Calculated properties

Ca6Zn5Ga (C2/m), Cd substituting for Zn (site 2 of 3), 1 in 15 | HSE06 hybrid DFT | average DOS within approximately ±0.4 eV of the Fermi level 0.503 states/eV per atom
magnesium titanium carbide MgTi2C (R3m, rhombohedral), N_{C} center, sublattice concentration 1/7 | SevenNet-l3i5 (machine-learned potential) | substitution energy E_sub -1.5 eV
barium gold silicide BaAu3Si (I4mm, tetragonal), Li_{Au} center (9-fold site), sublattice concentration 1/15 | optB88-vdW | average DOS within approximately ±0.4 eV of the Fermi level 0.385 states/eV per atom
FePt5 intermetallic (P4/mmm, tetragonal), (110) surface, 3.9 Å slab | r2SCAN meta-GGA | average DOS within approximately ±0.2 eV of the Fermi level 1.027 states/eV per atom | spin polarisation in the vicinity of the Fermi level -18.27 % | maximum site-projected spin moment 3.620 Bohr magnetons